Q³ α-cristobalite SiO2(101) surface (4.9 SiOH nm⁻²), band of the C-C stretch of CH2 bonded to two C (mixed with the bend of CH bonded to two C and Ir; the 4th highest in wavenumber of 4 such; one mode per cell) at the reacting site after the step O-H* + Ir(EtCp)(cod) → O-Ir(cod)* + EtCpH (cod = 1,5-cyclooctadiene), 1.6 nm² surface cell / GGA-PBEsol (remark: not checked against measurements; another conformer than in r2SCAN+rVV10; the product may have lower forms) / integrated IR absorption intensity per cell, polarised along the surface normal 1.1 km/mol
bare Si(001) slab with the (2×1) reconstruction, band of the antisymmetric Si-Cl stretch of Cl bonded to Si (one mode per cell) at the reacting site after the step SiCl2(g) → SiCl2* (at neighbouring atoms of two dimers in one row (bare Ge and bare Ge)), 2.4 nm² surface cell / GGA-PBEsol (remark: not checked against measurements; the product may have lower forms) / integrated IR absorption intensity per cell, polarised along the surface normal 53 km/mol
β-Si3N4(0001) with 6.0 NH2 and 6.0 NH per nm², band of the bend of NH bonded to two Si (mixed with the antisymmetric Si-N stretch of NH bonded to two Si; the higher in wavenumber of 2 such; 2 modes per cell) at the reacting site after the step Mo(CO)6 → Mo(CO)5* + CO, 1.5 nm² cell / rev-vdW-DF2 (remark: not checked against measurements; the product may have lower forms) / integrated IR absorption intensity per cell, polarised along the surface normal 23 km/mol